Simulation summary

Task: estimate the PET-OMAD-S (machine-learned potential) result for Pt7Pb (Fm-3m).
Answer: minimum optical phonon frequency ω_min at the Γ point (imaginary modes negative) 69.55 1/cm

Task: estimate the PBEsol+U result for a nanosheet of zinc(II) chloride (+0.75% in-plane biaxial strain).
Answer: minimum optical phonon frequency ω_min at the Γ point (imaginary modes negative) 128.2 1/cm

Task: estimate the PET-OMat-S (machine-learned potential) result for In2Co3 (P-3m1).
Answer: minimum optical phonon frequency ω_min at the Γ point (imaginary modes negative) 105.3 1/cm

Q: What does PET-MAD-S 1.6+D3(BJ) (machine-learned potential) give for Cd2Zn2S3Se (R3m)?
A: The minimum optical phonon frequency ω_min at the Γ point (imaginary modes negative) is 32.65 1/cm.

Task: estimate the optPBE-vdW result for AgZrPd2 (P63/mmc).
Answer: minimum optical phonon frequency ω_min at the Γ point (imaginary modes negative) 38.58 1/cm

Task: estimate the N12 result for PbCs2Cl4 (C2/m) (remark: doubtful: it relaxed to a cell whose proportions differ from the given one's by over 8%).
Answer: minimum optical phonon frequency ω_min at the Γ point (imaginary modes negative) 25.96 1/cm

Task: estimate the PET-MAD-S 1.6 (machine-learned potential) result for Y4N2STe2 (C2/m).
Answer: minimum optical phonon frequency ω_min at the Γ point (imaginary modes negative) 66.94 1/cm

Task: estimate the PET-OMat-S+D3(BJ) (machine-learned potential) result for C3H9In (P4_2/n).
Answer: minimum optical phonon frequency ω_min at the Γ point (imaginary modes negative) 28.62 1/cm

Task: estimate the SevenNet-0 (machine-learned potential) result for In2V3TiB2 (P3m1).
Answer: minimum optical phonon frequency ω_min at the Γ point (imaginary modes negative) 55.02 1/cm

Q: What does PET-OMat-S (machine-learned potential) give for NiHfC2 (P4/nmm)?
A: The minimum optical phonon frequency ω_min at the Γ point (imaginary modes negative) is 80.13 1/cm.

Q: What does PET-OMat-S (machine-learned potential) give for Cu3CrTi4 (P4/mmm)?
A: The minimum optical phonon frequency ω_min at the Γ point (imaginary modes negative) is 65.91 1/cm.

Task: estimate the PBEsol result for ZrTiSi (P-62m).
Answer: minimum optical phonon frequency ω_min at the Γ point (imaginary modes negative) 163.3 1/cm

Q: What does SevenNet-l3i5+D3(BJ) (machine-learned potential) give for MgCu2F12 (P-4m2)?
A: The minimum optical phonon frequency ω_min at the Γ point (imaginary modes negative) is -93.74 1/cm.

Q: What does PET-MAD-S 1.6 (machine-learned potential) give for LiAuPd6 (P4/mmm)?
A: The minimum optical phonon frequency ω_min at the Γ point (imaginary modes negative) is 86.03 1/cm.

Q: What does MACE-MPA-0 (machine-learned potential) give for MnPt4Fe5 (Pmmm)?
A: The minimum optical phonon frequency ω_min at the Γ point (imaginary modes negative) is 42.57 1/cm.

Task: estimate the r2SCAN+rVV10 result for NiRhCo4 (P-6m2).
Answer: minimum optical phonon frequency ω_min at the Γ point (imaginary modes negative) 78.43 1/cm

Task: estimate the PET-OMat-S (machine-learned potential) result for NiPtZr2Si4 (Pm).
Answer: minimum optical phonon frequency ω_min at the Γ point (imaginary modes negative) -50.24 1/cm

Q: What does PET-OMat-S (machine-learned potential) give for RhCo3P (Pm-3m)?
A: The minimum optical phonon frequency ω_min at the Γ point (imaginary modes negative) is -195.6 1/cm.

Task: estimate the MACE-MPA-0 (machine-learned potential) result for Hg2Zn2SeTe3 (P3m1).
Answer: minimum optical phonon frequency ω_min at the Γ point (imaginary modes negative) 22.75 1/cm

Q: What does PBEsol give for Hf2InRbO6 (P4/mmm)?
A: The minimum optical phonon frequency ω_min at the Γ point (imaginary modes negative) is -60.82 1/cm, the average electronic part of the relative permittivity is 4.388 and the n_∞ (orientational average) is 2.095.

Task: estimate the HSE12s result for TiNiAgAl (F-43m).
Answer: minimum optical phonon frequency ω_min at the Γ point (imaginary modes negative) 157.3 1/cm

Task: estimate the PBEsol result for Al2NiPt (Fm-3m).
Answer: minimum optical phonon frequency ω_min at the Γ point (imaginary modes negative) 121.2 1/cm

Q: What does PET-OMat-S (machine-learned potential) give for Pd4Cr3 (I4/mmm)?
A: The minimum optical phonon frequency ω_min at the Γ point (imaginary modes negative) is -103.5 1/cm.

Task: estimate the r2SCAN result for Ga2La (P6/mmm) (-2% strain applied along the [1-100] axis).
Answer: minimum optical phonon frequency ω_min at the Γ point (imaginary modes negative) 60.02 1/cm